{"compound": "bixbyite In2O3", "space_group": "Ia-3", "system": "N on O's site next to interstitial H, net spin 1 μB at charge +1 and 0 μB at charge 0, in a metastable form at charge 0", "method": "DD-r²SCAN", "remark": "one charge is never the lowest (negative U); the host also self-traps holes; such values missed their lab check", "free-to-bound emission linewidth at 0 K (hole capture in charge state 0) [eV]": 0.45}
{"compound": "subsurface P migration toward the (100) surface of Cu", "system": "1.7 P nm⁻², emergence from the most stable subsurface site (2.15–4.3 Å deep) to the most stable surface site", "method": "RPBE on rescaled rev-vdW-DF2 geometries", "remark": "not checked against measurements; the saddle leads to a state with a displaced host atom", "overall activation energy (no ZPE) [eV]": 0.17}
{"compound": "Ag(S) Σ11 (113)/[1-10] symmetric tilt grain boundary, fcc Ag host with S at the boundary", "system": "lowest-energy site, one solute atom per 0.70 nm²", "method": "DFT-r2SCAN", "distance from the S solute to the nearest Ag atom [Å]": 2.70, "Bader charge of solute S [e]": -0.70, "Voronoi polyhedral volume of the S solute atom [Å^3]": 17.9}
{"compound": "galena (PbS)", "space_group": "Fm-3m", "system": "Ru on Pb's site, with the pure elements as reservoirs", "method": "r²SCAN+rVV10 with HSE06 band edges", "remark": "not checked against measurements", "midgap formation energy [eV]": 2.49, "defect charge state q (EF at midgap) [e]": 1}
{"compound": "amorphous In-Ga-Zn-O (In:Ga:Zn = 1:3:2)", "system": "Ga atom (neighbours O at 1.83, 1.86 and 1.96 Å; H at 1.56 Å; nearest metal Ga at 2.90 Å; 1.56 Å from the defect) at an O vacancy holding two H (charge +2; as one H on metal and a hydroxyl; the missing O was bonded to 2 Ga and 2 Zn; nearest metals Zn at 1.5 Å, Ga at 1.9 Å, Zn at 2.2 Å, Ga at 2.3 Å and Ga at 3.3 Å)", "method": "HSE06 on r²SCAN geometries", "remark": "such values missed their lab check; a learned potential made the glass", "⁷¹Ga C_Q [MHz]": 27.7, "η (EFG)": 0.40}
{"compound": "β-Ga2O3", "space_group": "C2/m, monoclinic", "system": "hafnium–vacancy complex (Hf_Ga–v_O), with the Ga site 6-coordinated by O (⟨d⟩ = 2.00 Å) and the O site 3-coordinated by Ga (⟨d⟩ = 1.87 Å), net spin moment 1 μ_B at q = +2, 0 μ_B at q = +1, q = +2 metastable", "method": "DFT-r2SCAN", "remark": "one charge is never the lowest (negative U); the pair isn't bound at some charges; such values missed their lab check", "effective phonon energy ħΩ in charge state +2, along the +2/+1 configuration coordinate [meV]": 22, "Franck–Condon relaxation energy in charge state +1 after a vertical transition from charge state +2 [eV]": 1.35, "Huang–Rhys S of the final charge state +1 after a vertical transition at the geometry of charge state +2": 41, "effective phonon energy ħΩ in charge state +1, along the +2/+1 configuration coordinate [meV]": 28, "spectral width of the emission at T = 0 K (e⁻ capture, initial q = +2) [eV]": 0.51}
{"compound": "pristine Pt(111)", "system": "ordered monolayer of the phosphonic acid C10H6F17O3P (R-PO(OH)2 → RPO3H* + ½ H2, R = 1H,1H,2H,2H-perfluorodecyl), 2.5 × 10¹⁴ molecules/cm², 1 per cell", "method": "optB88-vdW on rev-vdW-DF2 geometries", "remark": "not checked against measurements", "average reaction energy per adsorbate (uncoated surface and gas as reference, negative = favourable) [eV]": -1.94}
{"compound": "RuSi", "space_group": "Pm-3m, cubic", "system": "vacancy-mediated silver diffusion, occupying the Ru lattice site, associated with a missing Ru atom", "method": "PBEsol on r²SCAN geometries", "remark": "not checked against measurements; an upper bound; activation energies built on it missed their lab check", "migration barrier in all three dimensions [eV]": 3.75, "peak energy of the highest impurity–vacancy exchange step, measured from the most strongly bound impurity–vacancy pair [eV]": 1.79}